{"compound": "CaH₄Pb", "space_group": "Pmn2₁", "method": "DFT-PBEsol", "bulk modulus [GPa]": 40}
{"compound": "HfO₉Pb₃Ti₂", "space_group": "P4mm", "method": "SevenNet-l3i5 (machine-learned potential)", "remark": "doubtful: it relaxed to a cell whose proportions differ from the given one's by over 8%", "bulk modulus [GPa]": 57}
{"compound": "Pb₅SSe₄", "space_group": "I4/mmm", "method": "DFT-PBEsol", "bulk modulus [GPa]": 55}
{"compound": "Cu (copper)", "measured": "bulk modulus = 131 GPa", "method": "DFT-PBE", "remark": "doubtful", "bulk modulus [GPa]": 139}
{"compound": "Be3La2P4", "space_group": "P-6m2", "method": "PET-OMAD-S (machine-learned potential)", "bulk modulus [GPa]": 59}
{"compound": "SrPbTi2O6", "space_group": "Fm-3m", "system": "on the lattice of BaSrTi2O6", "method": "MACE-MPA-0 (machine-learned potential)", "bulk modulus [GPa]": 158}
{"compound": "Sr2ZrTiO6", "space_group": "Amm2", "method": "rigid-ion Morse (force field)", "remark": "doubtful", "bulk modulus [GPa]": 175}
{"compound": "O₅SbTa", "space_group": "Pm", "method": "DFT (LDA)", "bulk modulus [GPa]": 191}
{"compound": "AgZn", "space_group": "P6̄m2", "method": "DFT (LDA)", "bulk modulus [GPa]": 122}
{"compound": "CaO₆PbRu₂", "space_group": "Imm2", "method": "MACE-MPA-0 (machine-learned potential)", "bulk modulus [GPa]": 157}
{"compound": "BaO₆SnZr₂", "space_group": "Pmm2", "method": "DFT-r2SCAN", "bulk modulus [GPa]": 132}
{"compound": "O₈Sn₃W", "space_group": "P2", "method": "CHGNet 0.3.0 (machine-learned potential)", "bulk modulus [GPa]": 40}